Computed values

* amorphous In-Ga-Zn-O (In:Ga:Zn = 2:1:2), interstitial H (charge 0; as H on metal; nearest metals Zn at 1.7 Å, Ga at 2.0 Å, In at 2.9 Å, In at 3.0 Å and Ga at 3.2 Å): HSE06 on r²SCAN geometries (remark: not checked against measurements; a learned potential made the glass; the structure isn't a minimum in HSE06; this form is never the stable one in HSE06) standard deviation of the whole ESR pattern from In, Ga and H hyperfine splittings 17.7 mT, standard deviation of the whole ESR pattern from In, Ga and H hyperfine splittings (without the nucleus that adds most) 8.5 mT, participation ratio of the spin (as a share of a cell of about 160 atoms) 0.038
* amorphous In-Ga-Zn oxide (In:Ga:Zn = 5:1:6), O vacancy (charge +1; the missing O was bonded to 2 In and 2 Zn; nearest metals In at 2.0 Å, Zn at 2.1 Å, In at 2.2 Å, Zn at 2.6 Å and Ga at 3.6 Å): HSE06 on r²SCAN geometries (remark: not checked against measurements; a learned potential made the glass; this form is never the stable one in HSE06) standard deviation of the whole ESR pattern from In, Ga and H hyperfine splittings 428.6 mT, standard deviation of the whole ESR pattern from In, Ga and H hyperfine splittings (without the nucleus that adds most) 28.1 mT, participation ratio of the spin (as a share of a cell of about 160 atoms) 0.031
* non-crystalline InGaZnO$_{4}$, interstitial H (charge 0; as H on metal; nearest metals Zn at 1.7 Å, In at 1.9 Å, Ga at 2.8 Å, Zn at 2.8 Å and In at 2.9 Å): LAK on r²SCAN geometries (remark: not checked against measurements; a learned potential made the glass; the structure isn't a minimum in HSE06; this form is never the stable one in HSE06) standard deviation of the whole ESR pattern from In, Ga and H hyperfine splittings 14.0 mT, standard deviation of the whole ESR pattern from In, Ga and H hyperfine splittings (without the nucleus that adds most) 9.6 mT, participation ratio of the spin (as a share of a cell of about 170 atoms) 0.070
* amorphous gallium zinc oxide with an atomic Ga:Zn ratio of 5:1, O vacancy holding one H (charge 0; as H on metal; the missing O was bonded to 3 Ga; nearest metals Ga at 1.7 Å, Ga at 1.8 Å, Ga at 2.0 Å, Ga at 3.2 Å and Ga at 3.5 Å): DFT-r2SCAN (remark: not checked against measurements; a learned potential made the glass; this form is never the stable one in HSE06) standard deviation of the whole ESR pattern from In, Ga and H hyperfine splittings 97.2 mT, standard deviation of the whole ESR pattern from In, Ga and H hyperfine splittings (without the nucleus that adds most) 24.6 mT, participation ratio of the spin (as a share of a cell of about 170 atoms) 0.040
* amorphous indium gallium oxide with an atomic In:Ga ratio of 1:1, interstitial H (charge 0; as H on metal; nearest metals Ga at 1.9 Å, Ga at 2.5 Å, In at 2.7 Å, Ga at 2.7 Å and In at 2.7 Å): HSE06 on r²SCAN geometries (remark: not checked against measurements; a learned potential made the glass; this form is never the stable one in HSE06) standard deviation of the whole ESR pattern from In, Ga and H hyperfine splittings 24.6 mT, standard deviation of the whole ESR pattern from In, Ga and H hyperfine splittings (without the nucleus that adds most) 13.8 mT, participation ratio of the spin (as a share of a cell of about 180 atoms) 0.022
* amorphous In-Ga-Zn-O (In:Ga:Zn = 3:1:2), interstitial H (charge 0; as H on metal; nearest metals Zn at 1.7 Å, Zn at 1.9 Å, In at 2.7 Å, Ga at 3.1 Å and In at 3.3 Å): DFT-r2SCAN (remark: not checked against measurements; a learned potential made the glass; the structure isn't a minimum in HSE06; this form is never the stable one in HSE06) standard deviation of the whole ESR pattern from In, Ga and H hyperfine splittings 16.0 mT, standard deviation of the whole ESR pattern from In, Ga and H hyperfine splittings (without the nucleus that adds most) 6.2 mT, participation ratio of the spin (as a share of a cell of about 170 atoms) 0.037
* amorphous gallium zinc oxide with an atomic Ga:Zn ratio of 1:1, O vacancy (charge +1; the missing O was bonded to 3 Ga; nearest metals Ga at 1.6 Å, Ga at 1.9 Å, Ga at 2.7 Å, Zn at 3.2 Å and Zn at 3.2 Å): HSE06 on r²SCAN geometries (remark: not checked against measurements; a learned potential made the glass; this form is never the stable one in HSE06) standard deviation of the whole ESR pattern from In, Ga and H hyperfine splittings 49.6 mT, standard deviation of the whole ESR pattern from In, Ga and H hyperfine splittings (without the nucleus that adds most) 29.3 mT, participation ratio of the spin (as a share of a cell of about 160 atoms) 0.043
* amorphous In-Ga-Zn oxide (In:Ga:Zn = 1:2:1), O vacancy (charge +1; the missing O was bonded to 1 In, 2 Ga and 1 Zn; nearest metals Ga at 1.8 Å, In at 2.4 Å, Ga at 2.4 Å, Zn at 2.4 Å and Ga at 3.5 Å): LAK on r²SCAN geometries (remark: not checked against measurements; a learned potential made the glass; this form is never the stable one in HSE06) standard deviation of the whole ESR pattern from In, Ga and H hyperfine splittings 86.9 mT, standard deviation of the whole ESR pattern from In, Ga and H hyperfine splittings (without the nucleus that adds most) 9.4 mT, participation ratio of the spin (as a share of a cell of about 170 atoms) 0.034
* amorphous In-Ga-Zn-O (In:Ga:Zn = 1:3:6), O vacancy holding one H (charge 0; as H on metal; the missing O was bonded to 1 Ga and 2 Zn; nearest metals Ga at 1.7 Å, Zn at 1.8 Å, Zn at 2.2 Å, Zn at 2.6 Å and Ga at 3.2 Å): DFT-r2SCAN (remark: not checked against measurements; a learned potential made the glass; this form is never the stable one in HSE06) standard deviation of the whole ESR pattern from In, Ga and H hyperfine splittings 92.2 mT, standard deviation of the whole ESR pattern from In, Ga and H hyperfine splittings (without the nucleus that adds most) 12.2 mT, participation ratio of the spin (as a share of a cell of about 150 atoms) 0.043
* amorphous In-Ga-Zn-O (In:Ga:Zn = 1:1:2), O vacancy holding two H (charge +1; as H2; the missing O was bonded to 2 In and 2 Zn; nearest metals In at 2.1 Å, Zn at 2.3 Å, In at 2.6 Å, Zn at 3.0 Å and Ga at 3.4 Å): DFT-r2SCAN (remark: not checked against measurements; a learned potential made the glass; it may ionize in a larger cell; this form is never the stable one in HSE06) standard deviation of the whole ESR pattern from In, Ga and H hyperfine splittings 554.9 mT, standard deviation of the whole ESR pattern from In, Ga and H hyperfine splittings (without the nucleus that adds most) 30.2 mT, participation ratio of the spin (as a share of a cell of about 160 atoms) 0.035
* non-crystalline Ga$_{2}$O$_{3}$, O vacancy holding one H (charge 0; as H on metal; the missing O was bonded to 3 Ga; nearest metals Ga at 1.7 Å, Ga at 2.0 Å, Ga at 2.2 Å, Ga at 3.0 Å and Ga at 3.4 Å): LAK on r²SCAN geometries (remark: not checked against measurements; a learned potential made the glass; this form is never the stable one in HSE06) standard deviation of the whole ESR pattern from In, Ga and H hyperfine splittings 73.2 mT, standard deviation of the whole ESR pattern from In, Ga and H hyperfine splittings (without the nucleus that adds most) 43.2 mT, participation ratio of the spin (as a share of a cell of about 180 atoms) 0.050
* amorphous In-Ga-Zn oxide (In:Ga:Zn = 2:3:1), O vacancy (charge +1; the missing O was bonded to 1 In, 1 Ga and 2 Zn; nearest metals Zn at 1.9 Å, Zn at 1.9 Å, Ga at 2.0 Å, In at 2.4 Å and In at 3.3 Å): HSE06 on r²SCAN geometries (remark: not checked against measurements; a learned potential made the glass; the structure isn't a minimum in HSE06; this form is never the stable one in HSE06) standard deviation of the whole ESR pattern from In, Ga and H hyperfine splittings 9.3 mT, standard deviation of the whole ESR pattern from In, Ga and H hyperfine splittings (without the nucleus that adds most) 7.5 mT, participation ratio of the spin (as a share of a cell of about 170 atoms) 0.046
* amorphous In-Ga-Zn oxide (In:Ga:Zn = 3:1:1), O vacancy holding one H (charge 0; as H on metal; the missing O was bonded to 3 In and 1 Ga; nearest metals Ga at 1.6 Å, In at 2.3 Å, In at 2.5 Å, In at 3.6 Å and Ga at 3.8 Å): DFT-r2SCAN (remark: not checked against measurements; a learned potential made the glass; it may ionize in a larger cell; this form is never the stable one in HSE06) standard deviation of the whole ESR pattern from In, Ga and H hyperfine splittings 142.4 mT, standard deviation of the whole ESR pattern from In, Ga and H hyperfine splittings (without the nucleus that adds most) 32.9 mT, participation ratio of the spin (as a share of a cell of about 170 atoms) 0.030
* amorphous indium gallium oxide with an atomic In:Ga ratio of 1:2, O vacancy (charge +1; the missing O was bonded to 3 Ga; nearest metals Ga at 1.9 Å, Ga at 2.0 Å, Ga at 2.5 Å, In at 3.2 Å and Ga at 3.3 Å): HSE06 on r²SCAN geometries (remark: not checked against measurements; a learned potential made the glass; it may ionize in a larger cell; this form is never the stable one in HSE06) standard deviation of the whole ESR pattern from In, Ga and H hyperfine splittings 114.9 mT, standard deviation of the whole ESR pattern from In, Ga and H hyperfine splittings (without the nucleus that adds most) 19.3 mT, participation ratio of the spin (as a share of a cell of about 180 atoms) 0.025
* amorphous In-Zn oxide (In:Zn = 1:1), O vacancy (charge +1; the missing O was bonded to 2 In and 1 Zn; nearest metals In at 2.0 Å, Zn at 2.1 Å, In at 2.3 Å, In at 3.1 Å and Zn at 3.8 Å): LAK on r²SCAN geometries (remark: not checked against measurements; a learned potential made the glass; it may ionize in a larger cell; this form is never the stable one in HSE06) standard deviation of the whole ESR pattern from In, Ga and H hyperfine splittings 528.9 mT, standard deviation of the whole ESR pattern from In, Ga and H hyperfine splittings (without the nucleus that adds most) 11.8 mT, participation ratio of the spin (as a share of a cell of about 160 atoms) 0.036
* amorphous gallium zinc oxide with an atomic Ga:Zn ratio of 1:5, O vacancy (charge +1; the missing O was bonded to 1 Ga and 3 Zn; nearest metals Ga at 1.7 Å, Zn at 1.9 Å, Zn at 2.2 Å, Zn at 2.7 Å and Zn at 3.3 Å): HSE06 on r²SCAN geometries (remark: not checked against measurements; a learned potential made the glass; the structure isn't a minimum in HSE06; this form is never the stable one in HSE06) standard deviation of the whole ESR pattern from In, Ga and H hyperfine splittings 20.3 mT, standard deviation of the whole ESR pattern from In, Ga and H hyperfine splittings (without the nucleus that adds most) 0.2 mT, participation ratio of the spin (as a share of a cell of about 150 atoms) 0.064
* amorphous indium gallium oxide with an atomic In:Ga ratio of 3:1, O vacancy (charge +1; the missing O was bonded to 2 In and 1 Ga; nearest metals Ga at 1.8 Å, In at 2.1 Å, In at 2.7 Å, In at 2.9 Å and In at 3.7 Å): LAK on r²SCAN geometries (remark: not checked against measurements; a learned potential made the glass; this form is never the stable one in HSE06) standard deviation of the whole ESR pattern from In, Ga and H hyperfine splittings 78.9 mT, standard deviation of the whole ESR pattern from In, Ga and H hyperfine splittings (without the nucleus that adds most) 28.9 mT, participation ratio of the spin (as a share of a cell of about 180 atoms) 0.039
* amorphous In-Ga-Zn-O (In:Ga:Zn = 1:3:2), O vacancy (charge +1; the missing O was bonded to 1 In and 2 Ga; nearest metals In at 2.1 Å, Ga at 2.1 Å, Ga at 2.8 Å, Ga at 3.2 Å and Ga at 3.3 Å): HSE06 on r²SCAN geometries (remark: not checked against measurements; a learned potential made the glass; it may ionize in a larger cell; this form is never the stable one in HSE06) standard deviation of the whole ESR pattern from In, Ga and H hyperfine splittings 548.1 mT, standard deviation of the whole ESR pattern from In, Ga and H hyperfine splittings (without the nucleus that adds most) 29.4 mT, participation ratio of the spin (as a share of a cell of about 170 atoms) 0.035
* amorphous indium zinc oxide with an atomic In:Zn ratio of 1:2, O vacancy (charge +1; the missing O was bonded to 1 In and 2 Zn; nearest metals Zn at 1.9 Å, In at 2.0 Å, Zn at 2.9 Å, Zn at 3.3 Å and Zn at 3.4 Å): DFT-r2SCAN (remark: not checked against measurements; a learned potential made the glass; it may ionize in a larger cell; this form is never the stable one in HSE06) standard deviation of the whole ESR pattern from In, Ga and H hyperfine splittings 254.7 mT, standard deviation of the whole ESR pattern from In, Ga and H hyperfine splittings (without the nucleus that adds most) 9.8 mT, participation ratio of the spin (as a share of a cell of about 160 atoms) 0.064
* amorphous In-Ga-Zn-O (In:Ga:Zn = 1:4:1), O vacancy (charge +1; the missing O was bonded to 2 Ga; nearest metals Ga at 1.9 Å, Ga at 2.4 Å, Zn at 2.7 Å, Ga at 2.9 Å and Zn at 3.0 Å): DFT-r2SCAN (remark: not checked against measurements; a learned potential made the glass; this form is never the stable one in HSE06) standard deviation of the whole ESR pattern from In, Ga and H hyperfine splittings 98.5 mT, standard deviation of the whole ESR pattern from In, Ga and H hyperfine splittings (without the nucleus that adds most) 18.2 mT, participation ratio of the spin (as a share of a cell of about 170 atoms) 0.032
* amorphous Ga-Zn oxide (Ga:Zn = 2:1), interstitial H (charge 0; as H on metal; nearest metals Zn at 1.8 Å, Zn at 1.9 Å, Zn at 2.8 Å, Zn at 3.1 Å and Ga at 3.3 Å): LAK on r²SCAN geometries (remark: not checked against measurements; a learned potential made the glass; this form is never the stable one in HSE06) standard deviation of the whole ESR pattern from In, Ga and H hyperfine splittings 16.8 mT, standard deviation of the whole ESR pattern from In, Ga and H hyperfine splittings (without the nucleus that adds most) 0.8 mT, participation ratio of the spin (as a share of a cell of about 170 atoms) 0.030
* amorphous In-Ga-Zn oxide (In:Ga:Zn = 2:1:1), O vacancy (charge +1; the missing O was bonded to 1 In, 1 Ga and 1 Zn; nearest metals Ga at 1.7 Å, In at 1.9 Å, Zn at 2.0 Å, Ga at 3.2 Å and Zn at 3.5 Å): DFT-r2SCAN (remark: not checked against measurements; a learned potential made the glass; this form is never the stable one in HSE06) standard deviation of the whole ESR pattern from In, Ga and H hyperfine splittings 215.9 mT, standard deviation of the whole ESR pattern from In, Ga and H hyperfine splittings (without the nucleus that adds most) 34.7 mT, participation ratio of the spin (as a share of a cell of about 170 atoms) 0.057